First-principles data

m-ZrO₂, pair made of an oxygen vacancy and carbon on the oxygen site, charge +1, spin 1/2, on the O site with 4 Zr at a mean 2.21 Å and the O site with 3 Zr at a mean 2.09 Å, about C1 symmetry, nucleus: Zr with 5 O at 2.05 to 2.18 Å and 1 C at 2.18 Å, 2.18 Å from the atom with the most spin by DD-PBE0 on HSE06 geometries (remark: this charge is never the stable one; the isotropic part lacks core polarization) → anisotropic component (A∥ − A_iso)/2 of the ⁹¹Zr hyperfine tensor -4.75 MHz